Calculated properties

When MgHg5Se4Te2 [P3m1] is calculated with r²SCAN, the average volume per atom is 31 Å^3/atom.
When Sn2GeSi2 [R-3m] is calculated with r2SCAN+SOC, the electronic density of states near the Fermi level (within about 0.2 eV) is 0.096 states/eV per atom.
We ran HSE06 on MgHfN2 [P3m1] and found that its calculated bandgap is 3.5 eV.
When InGa2As2Sb [P3m1] is calculated with PET-OMat-S (machine-learned potential), the frequency of the lowest Γ-point optical mode (negative values denote imaginary frequencies) is 39.60 cm^-1, the mean phonon thermal conductivity κph at a temperature of 300 K is 4.856 W/mK, the in-plane (⊥ c) lattice thermal conductivity at room temperature is 5.596 W/mK, the κL,c(300 K) is 3.376 W/mK and the orientation-averaged phonon thermal conductivity at room temperature for isotopically pure material is 4.890 W/mK.